Simulation summary

| formula | symmetry | system | theory | remark | result |
|---|---|---|---|---|---|
| trigonal Ba2H3Br(0001) | P-3m1 | half a plane of Br termination above Ba | r2SCAN | - | depth of empty surface states below the conduction band minimum 0.12 eV; directionally averaged tensile surface stress -0.2 N/m |
| hexagonal Y3CuGeS7 | P6_3 | substitutional Mg impurity at the Y site (Mg_Y) | r2SCAN with HSE06 band edges | further charges may be stable | emission FWHM at 300 K for electron capture in charge state 0 0.33 eV |
| tetragonal Ag3InAl2Se6(110) | I-4 | 3 Se termination above Ag3In2Al, from the bulk band edges | r2SCAN+rVV10 | - | VBM depth below vacuum 5.87 eV |
| orthorhombic CoNi2(001) | Immm | Ni termination above Co | r2SCAN | - | work function 4.50 eV |
| half-Heusler HfCoSb | F-43m | substitutional N impurity at the Sb site (N_Sb) | r2SCAN with HSE06 band edges | further charges may be stable | 300 K emission peak width (FWHM) for capture of a VBM hole by the -2 charge state 0.24 eV |
| HfO2 | Pca21 | interstitial Ni | HSE06 | - | charge-state transition level (+/0) referenced to the VBM 4.40 eV; donor ionization energy (+/0) 1.68 eV; charge-state transition level (0/2-) referenced to the VBM 5.00 eV; charge-state transition level (0/2-) under the CBM 1.08 eV |
| La2ZnPdO6 | P21/c | Pd on La's site | HSE06 | - | charge-state transition level (+/0) referenced to the VBM 0.90 eV; donor ionization energy (+/0) 2.04 eV; acceptor ionization energy (0/-) 1.37 eV; charge-state transition level (0/-) under the CBM 1.57 eV |
| monoclinic AuIn5Te8(001) | C2 | Te termination above AuIn and, on the other side, InTe2 termination above Te | r2SCAN+rVV10 | - | γ_avg 0.42 J/m2; tensile surface stress averaged over both faces and all in-plane directions 0.1 N/m |
| orthorhombic CaAuSn(001) | Imm2 | Ca termination above 2 Au and, on the other side, Ca termination above 2 Sn | r2SCAN | - | γ_avg 0.90 J/m2; tensile surface stress averaged over both faces and all in-plane directions 0.5 N/m |
| LaAl3(BO3)4 | R32 | neutral O vacancy, site 18f at 0.03 0.22 0.2, O-rich | r2SCAN | - | unrelaxed defect formation energy 7.05 eV; ΔM_tot 0.0 Bohr magnetons |
| monoclinic Ag2MgSiSe3S(001) | Cm | half a plane of Ag termination above 2 Se, from the bulk band edges | HSE06 | - | VBM depth below vacuum 5.37 eV |
| monoclinic Bi2WO4(TeO3)2 | C2/c | substitutional F impurity at the O site (F_O), 8f site at (0.22, -0.0, 0.45) | r2SCAN+rVV10 with HSE06 band edges | - | charge-state transition level (+/-) referenced to the VBM 2.73 eV; charge-state transition level (+/-) under the CBM 1.17 eV |